## Ga3B4P7 in I-4m2
HLE16 results
remark: doubtful
mean high-frequency relative permittivity: 8.860
zero-frequency electronic refractive index (directional average): 2.977

## MgAgEu2 in Amm2
DFT (PBEsol) results
mass density: 6.292 g/cm^3
nearest-neighbor distance averaged over all atoms: 3.088 angstrom
cell length a: 4.848 angstrom
lattice constant c: 12.12 angstrom
average of the 7 shortest interatomic distances from the Eu site: 3.321 angstrom

## AgZr2As4 in P-4m2
hybrid DFT (HSE06) results
wavenumber of the lowest-lying optical phonon at the Brillouin zone centre (negative if imaginary): 62.21 1/cm

## AlGaInN3 in P3m1, uniaxial strain ε = -1% along [0001]
hybrid DFT (HSE06) results
calculated VBM–CBM gap: 2.02 eV